N diffusion along the Σ5(310)[001] symmetric tilt GB in bcc Ta by DFT (PBEsol) (remark: the same calculation in r2SCAN missed its lab check) -> energy of substitutional N relative to the lowest-energy N configuration there 0.93 eV, energy of the N interstitial relative to the lowest-energy N configuration there 0.00 eV
N diffusion in the Σ9 symmetric tilt grain boundary of fcc Cu with (221) boundary plane and [1-10] tilt axis by DFT (PBEsol) (remark: the same calculation in r2SCAN missed its lab check) -> energy of substitutional N relative to the lowest-energy N configuration there 0.46 eV, energy of the N interstitial relative to the lowest-energy N configuration there 0.00 eV